{"formula": "Co3Cr4(PO4)6", "sg": "P-1", "xc": "r²SCAN+U", "heat of formation [eV per atom]": -2.3}
{"formula": "Ca3AuSn3", "sg": "C2/m, #12", "xc": "DFT-r2SCAN", "heat of formation [eV per atom]": -0.8}
{"formula": "PbMg15Se8S8", "sg": "Fmm2, #42", "xc": "r²SCANh", "heat of formation [eV per atom]": -1.5}
{"formula": "MgMnO3 ilmenite", "xc": "DFT-r2SCAN", "heat of formation [eV per atom]": -2.5}
{"formula": "K2Pt3Te4", "sg": "Fmmm, #69", "xc": "r²SCAN+rVV10", "heat of formation [eV per atom]": -0.6}
{"formula": "Nb5W3", "sg": "P4/mmm, #123", "xc": "DFT-r2SCAN", "heat of formation [eV per atom]": 0.0}
{"formula": "BaZn(SeO3)2", "sg": "P21/c", "xc": "r²SCAN+rVV10", "heat of formation [eV per atom]": -1.7}
{"formula": "Ta18MoGe11", "sg": "P1", "case": "no spin", "xc": "DFT-r2SCAN", "heat of formation [eV per atom]": -0.3}
{"formula": "CuAl5", "sg": "P4/mmm", "xc": "r²SCAN+rVV10", "heat of formation [eV per atom]": -0.1}
{"formula": "Mg2HgTe3", "sg": "Imm2", "xc": "r²SCAN+rVV10", "heat of formation [eV per atom]": -0.7}
{"formula": "Ca2V3O8", "sg": "C2/m", "xc": "r²SCAN+U", "heat of formation [eV per atom]": -2.8}
{"formula": "Ta2Nb3C4F", "sg": "C2/m, #12", "case": "without spin polarization", "xc": "DFT-r2SCAN", "heat of formation [eV per atom]": -0.8}
{"formula": "Ca4Al2N", "sg": "I4_1/amd, #141", "xc": "DFT-r2SCAN", "heat of formation [eV per atom]": -0.6}
{"formula": "Cu4TeSe5", "sg": "Pmmn", "xc": "DFT-r2SCAN", "heat of formation [eV per atom]": -0.1}
{"formula": "ZnGaON", "sg": "Pca2_1, #29", "xc": "r²SCAN+rVV10", "heat of formation [eV per atom]": -1.2}
{"formula": "Y4Si3", "sg": "I-43d, #220", "xc": "revTPSS", "heat of formation [eV per atom]": -0.8}
{"formula": "YAl7N8", "sg": "Cm", "xc": "DFT-HSE06", "heat of formation [eV per atom]": -1.4}
{"formula": "Ti6Ni7Ga16N", "sg": "Fm-3m, #225", "xc": "DFT-r2SCAN", "heat of formation [eV per atom]": -0.5}
{"formula": "TlCu2O2", "sg": "Pbcm, #57", "xc": "DFT-r2SCAN", "heat of formation [eV per atom]": -0.6}
{"formula": "La6Ir3Ag", "sg": "P2_1/m, #11", "xc": "DFT-r2SCAN", "heat of formation [eV per atom]": -0.7}
{"formula": "La2P4O13", "sg": "C222_1, #20", "xc": "DFT-r2SCAN", "heat of formation [eV per atom]": -2.9}
{"formula": "Ba15SrO4F24", "sg": "Cm, #8", "xc": "PBE0", "heat of formation [eV per atom]": -3.8}
{"formula": "alpha-HfMo2O8", "xc": "r²SCAN+U", "heat of formation [eV per atom]": -2.5}
{"formula": "TiV2O4", "sg": "P-1, #2", "xc": "r²SCANh", "heat of formation [eV per atom]": -2.9}
{"formula": "Mg2Ga2Te5", "sg": "P-3m1, #164", "xc": "HSE06+D3", "heat of formation [eV per atom]": -0.6}
{"formula": "Mn3Co4Si", "sg": "Im-3m, #229", "xc": "DFT-r2SCAN", "heat of formation [eV per atom]": -0.3}
{"formula": "C14 ScFe2", "sg": "P63/mmc", "xc": "DFT-r2SCAN", "heat of formation [eV per atom]": -0.1}
{"formula": "Na2ZnSnSe4", "sg": "I-4, #82", "xc": "DFT-HSE06", "heat of formation [eV per atom]": -0.9}
{"formula": "Zn4V2O9", "sg": "P2_1, #4", "xc": "r²SCAN+U", "heat of formation [eV per atom]": -2.0}
{"formula": "TlCuZrTe3", "sg": "Cmcm, #63", "xc": "DFT-r2SCAN", "heat of formation [eV per atom]": -0.7}
{"formula": "Sr24Hf6O35Se", "sg": "P1, #1", "xc": "DFT-r2SCAN", "heat of formation [eV per atom]": -3.2}
{"formula": "Yb4Ni2C5", "sg": "Pmm2, #25", "xc": "DFT-r2SCAN", "heat of formation [eV per atom]": -0.3}